DFT results

Task: estimate the transition-state theory on rev-vdW-DF2//r2SCAN+rVV10 result for the reaction O-H* + Ru(dmpd)2 → O-Ru(dmpd)* + Hdmpd (Ru(dmpd)2 = bis(2,4-dimethylpentadienyl)ruthenium) at a full inhibitor layer of acetic acid (bound by AcOH + OH* → C2H3O2* + H2O; 3.4 per nm²), less one molecule per cell, on a-SiO₂ (4.1 OH/nm²) (10 Pa gas pressure, 1.45 nm² cell) (remark: not checked against measurements; a lower path may exist; a spectator ligand has slipped on or left its metal; an unconfirmed saddle; one patch of a glass that a learned potential made; the separated products may be too high; the slab has a lower form; with estimated vibrations).
Answer: log10 of the site-normalized net reaction rate in s⁻¹ at 150 °C, with competing channels neglected -18.8, log10 of the site-normalized net reaction rate in s⁻¹ at 250 °C, with competing channels neglected -15.5 and log10 of the site-normalized net reaction rate in s⁻¹ at 350 °C, with competing channels neglected -13.3

Task: estimate the transition-state theory on HSE06-D3(BJ)//r2SCAN+rVV10 result for the reaction N-H* + Mo(NtBu)2(NMe2)2 → N-Mo(NtBu)2(NMe2)* + HNMe2 (Mo(NtBu)2(NMe2)2 = bis(tert-butylimido)bis(dimethylamido)molybdenum) at a full inhibitor layer of acetylacetone (enol) (bound by Hacac + NH2* → C5H7O2* + NH3; 3.4 per nm²), less one molecule per cell, on amorphous Si₃N₄ with 4.3 NH₂ and 4.3 NH per 100 Å² of surface (10 Pa gas pressure, 1.16 nm² cell) (remark: not checked against measurements; crowded by its periodic images; from a constrained structure, not a true saddle; its edge-sharing tetrahedra may be unusually reactive; one patch of a glass that a learned potential made; the slab has a lower form; with estimated vibrations).
Answer: Arrhenius E_a of the reaction from the adsorbed state at 250 °C 3.43 eV and log10 of the forward rate constant from the adsorbed state (s⁻¹) at 250 °C -22.4

Task: estimate the rev-vdW-DF2 result for the reaction Al(CH3CH(CH3)O)* → Al* + CH3CH(CH3)O* on Al-terminated γ-TiAl(110) (remark: this method puts whole depositions too far uphill).
Answer: ΔE of reaction with adsorbates at infinite separation 0.39 eV

Q: What does r2SCAN on r2SCAN+rVV10 geometries give for the B_Ga–Sc_Ga complex at a (10-10)-oriented 180° domain wall in wurtzite-phase GaN (IDB*, zigzag orientation, q = 0, defect components at r_1 = (0.333, 0.667, 0) and r_2 = (-0.333, 0.333, -0.5) (non-polar parent cell), wall cross-section 99 Å² per defect) (remark: not checked against measurements)?
A: The defect–domain-wall binding energy (positive = attractive) is 0.202 eV and the absolute difference in defect energy between the two domains is 0.078 eV.

Q: What does rev-vdW-DF2 give for free-standing 2H-MoSe₂ monolayer with Mo at the Se site (remark: such values missed their lab check)?
A: The (+/0) thermodynamic transition level above the valence band edge is 0.34 eV, the (+/0) thermodynamic transition level below the conduction band edge is 1.16 eV, the charge-state transition energy E(+1/0) on the absolute vacuum scale is -5.20 eV, the (0/−) thermodynamic transition level above the valence band edge is 1.32 eV, the (0/−) thermodynamic transition level below the conduction band edge is 0.17 eV and the charge-state transition energy E(0/-1) on the absolute vacuum scale is -4.21 eV.

Q: What does r2SCAN + a Boltzmann size-effect model give for hcp calcium ((10-10) single crystal, in-plane transport perpendicular to [-12-10], fully diffuse surface scattering (p = 0))?
A: The 295 K resistivity of a 5 nm-thick film is 15.6 μΩ·cm, the 295 K resistivity of a 10 nm-thick film is 11.7 μΩ·cm and the 295 K resistivity of a 20 nm-thick film is 9.41 μΩ·cm.

Q: What does PBEsol give for wurtzite AlN with Sc on 33.3% of the cation sites, with the dopants filling whole columns along c (stress-free, Al32Sc16N48 cell)?
A: The v_L along c at constant D is 8.70 km/s.

Q: What does PBEsol on HSE06 geometries give for a vacancy of N in BN (F-43m) (charge 0, spin 1/2, about D2d symmetry, nucleus: B with 4 N at 1.56 Å, 2.52 Å from the atom with the most spin, mean of 8 alike)?
A: The ¹¹B Fermi contact term A_iso is 7.34 MHz, the b(¹¹B) (A∥ = a + 2b) is 0.98 MHz, the C_Q(¹¹B) is 0.06 MHz and the net unpaired spin inside the atomic Voronoi polyhedron is 0.009 electrons.

Q: What does RPBE on r2SCAN+rVV10 geometries give for GaS monolayer, free-standing, with one top-side S point vacancy and one Sc atom (remark: not checked against measurements; a trap on the path costs more to leave; from below, a trap on the path costs more to leave; leaving the opening costs more)?
A: The out-of-plane diffusion barrier across the sheet from the top side, from the landing site is 1.50 eV and the penetration barrier from below, relative to the landing site is 0.83 eV.

Q: What does LAK on r2SCAN geometries give for an H atom (neighbours In at 1.91 Å (which has 5 O), In at 1.96 Å (5 O); nearest O at 2.85 and 2.86 Å) at an O vacancy holding one H (charge +1; as H on metal; the missing O was bonded to 2 In and 1 Zn; nearest metals In at 2.1 Å, In at 2.1 Å, Zn at 2.7 Å, Zn at 3.6 Å and Zn at 3.6 Å) in low-density amorphous InGaZnO₄ (5.53 g/cm³) (remark: such values missed their lab check, which had only other elements; a learned potential made the glass)?
A: The ²H NMR quadrupolar coupling parameter C_Q is 0.061 MHz and the η (EFG) is 0.13.

Task: estimate the DD-PBE0 on HSE06 geometries result for a copper substitutional on zinc neighboring a vacant zinc site (Cu_Zn–Va_Zn) in wurtzite zinc oxide (charge -1, spin 1, about Cs symmetry, nucleus: Zn with 4 O at 1.94 to 1.99 Å, 3.21 Å from the atom with the most spin, mean of 2 alike).
Answer: ⁶⁷Zn electric quadrupole coupling e²qQ/h 8.23 MHz and net unpaired spin inside the atomic Voronoi polyhedron 0.005 electrons

Q: What does HSE06 give for a zinc substitutional on silicon (Zn_Si) in zinc-blende Si₀.₅Ge₀.₅ (ordered alloy, lowest-energy configuration for each charge state) (remark: not checked against measurements)?
A: The algebraically smallest eigenvalue of P_ij, the elastic dipole tensor, in the 0 charge state (positive if the crystal expands) is -0.4 eV, the P_2 (q = 0), elastic dipole tensor eigenvalue with P_1 ≤ P_2 ≤ P_3 (positive for expansion) is -0.4 eV and the largest eigenvalue of the defect force-dipole tensor at charge 0 (positive when the defect expands the lattice) is 7.4 eV.